DFT results

bare NiSi(010), in the setting Pnma, whose b is the shortest axis, surface Ni atom (bonded to 4 Si, and to Cl of the adsorbate; 0.1 Å above the adsorbate-free surface's top heavy atom) beside intact adsorbed SiCl2, coverage 0.89 per nm² by r2SCAN ΔSCF on r2SCAN+rVV10 geometries (remark: its lab check passed, but had no case like this; the thin slab distorts; the surface is metastable, as it has a lower form; at best metastable, as a reacted form is lower) → Ni 2p3/2 BE shift from the substrate signal -0.91 eV, initial-state component of the Ni 2p3/2 binding energy shift with respect to the substrate line -0.91 eV, screening component of the substrate-referenced nickel 2p3/2 binding-energy shift 0.00 eV